Computed values

formula, symmetry, case, theory, remark, ΔE vs. lowest-energy terrace site [eV]
Cu, No. 225, "adsorbed I* on the (111) facet, I adsorbed at the close-packed B step (triangular microfacet) of unreconstructed stepped (332) with 11.7 Å wide terraces, coordinated to 2 edge, 2 terrace and 1 step-base Cu, one adsorbate every 7.6 Å along the step", RPBE on rescaled PBEsol geometries, not checked against measurements, 0.05
Co, Fm-3m, "adsorbed atomic C on the (111) surface, unreconstructed, with the B step (close-packed, with a triangular microfacet), on the vicinal (332) surface with terraces 11.3 Å wide, one C per 7.3 Å of step, with C at the step, bonded to 1 Co of the terrace, 1 Co of the step's edge and 2 Co of the step's foot", GGA-PBEsol, not checked against measurements, -0.50